Computed values

Sn2Ga2In3 (C2/m), (100)-oriented surface, 10.2-Å-thick slab by DFT-PBEsol (remark: doubtful) → density of states N(E) averaged over approximately E_F ± 0.2 eV 0.438 states/eV per atom
chalcopyrite zinc germanium nitride, (110)-oriented surface, 4.8-Å-thick slab by DFT-HSE06 → EA 3.85 eV
Ag2GeSTe2 (Cmc21), (100)-oriented surface, 19.5-Å-thick slab by DFT-PBEsol → valence band maximum below the vacuum level 4.89 eV
wolframite-type zinc molybdate, Zn-site P (P_{Zn}), 1 of 4 replaced by DFT-r2SCAN → net spin magnetisation per cell 3 μB, maximum atom-resolved spin moment 1.085 μB
Ca2AsI (R-3m), (11-20)-oriented surface, 10.8-Å-thick slab by rev-vdW-DF2 (remark: doubtful: it includes the strain energy of another functional's geometry) → E_surf 0.80 J/m^2
Sc2Pd2Ga (Immm), (100) surface, 8.5 Å film by optB88-vdW → density of states N(E) averaged over approximately E_F ± 0.2 eV 0.793 states/eV per atom
Ni2SrSb2 (P4/nmm) by DFT (LDA) → density of states N(E) averaged over approximately E_F ± 0.2 eV 0.634 states/eV per atom
NiPS (Pca21) by DFT-PBEsol → density of states N(E) averaged over approximately E_F ± 0.4 eV 0.560 states/eV per atom
Rh2Sb (Pnma), (100)-oriented surface, 5.7-Å-thick slab by DFT-PBEsol → density of states N(E) averaged over approximately E_F ± 0.4 eV 1.000 states/eV per atom
InAg2 (Cmcm), (001)-oriented surface, 9.6-Å-thick slab by DFT-PBEsol → E_surf 0.73 J/m^2
ordered Ge0.4Si0.6 (C2/c), (110)-oriented surface, hydrogen-terminated film, 9.3 Å thick by DFT-HSE06 → EA 3.15 eV
Ti3WCo2 (P4/mmm), (110) surface, 8.6 Å film by r²SCAN+rVV10 → density of states N(E) averaged over approximately E_F ± 0.2 eV 0.938 states/eV per atom
YPt2B2C (I4/mmm) by DFT-PBEsol → elastic stiffness coefficient c33 382.6 GPa, elastic stiffness coefficient c44 61.67 GPa, isotropic Poisson ratio (VRH) 0.324
ordered In0.2Ga0.6Al0.2P (Imm2) by PET-MAD-S 1.6 (machine-learned potential) → min. optical phonon freq. at Γ (imag. as negative) 64.40 cm⁻¹
Y4SiPSe2 (P2/m) by DFT-HSE06 → average volume per atom 23.9 Å^3/atom
La6RhCo (R-3), Ni substituting for Rh, 1 in 4 by PET-OMat-S (machine-learned potential) → energy of substitution 1.13 eV
La5CSe4 (I4), Te substituting for Se, 1 in 12 by DFT-HSE06 → density of states N(E) averaged over approximately E_F ± 0.4 eV 0.374 states/eV per atom
SnIn2AgSr (I4mm), (100)-oriented surface, 9.2-Å-thick slab by WC (remark: doubtful) → density of states N(E) averaged over approximately E_F ± 0.2 eV 0.525 states/eV per atom
ordered Cs0.75Rb0.25CO (Amm2) by DFT-HSE06 → average volume per atom 21.3 Å^3/atom
Y3Al (Pm-3m), (111) surface, 5.4 Å film by DFT-r2SCAN → WF 3.57 eV
PtTi2 (I4/mmm), (100)-oriented surface, 11.0-Å-thick slab by DFT-PBEsol → density of states N(E) averaged over approximately E_F ± 0.2 eV 0.923 states/eV per atom
IrMnCaGe2 (I-4m2), (100)-oriented surface, 4.0-Å-thick slab by DFT-PBEsol → WF 3.73 eV
Ta2LuLaN4O2 (Fmm2) by DFT-r2SCAN → direction-averaged hole mass m_h (harmonic mean) 0.494 m_0, median ħω of optical transitions 5.118 eV
ordered Sn0.5Ge0.5O2 (I41md), (100)-oriented surface, 9.8-Å-thick slab by DFT-HSE06 → EA 5.75 eV